DFT results

bare TiN(100) versus amorphous Si3N4 with 4.3 NH2 and 4.3 NH per nm², initial uptake of bis(cyclopentadienyl)ruthenium after the inhibitor acetic acid (100 Pa; a layer with a one-molecule gap in each cell wherever it stays), precursor at 10 Pa by transition-state theory on optB88-vdW//r2SCAN+rVV10 (no better than guessing on published processes) (remark: r2SCAN+rVV10 missed its lab check on sticking probabilities; first steps on ideal surfaces, not a film's selectivity; one patch of a glass that a learned potential made; the limits are for a further step that takes 1 s or no time; the slab has a lower form; this approach missed its lab check on selectivity; uptake on TiN(100) is rough) -> lower-bound estimate of the decadic logarithm of the uptake-rate ratio of TiN(100) to Si3N4 at 150 °C 23.6, upper limit of lg(R_TiN(100)/R_Si3N4) at T = 150 °C 31.6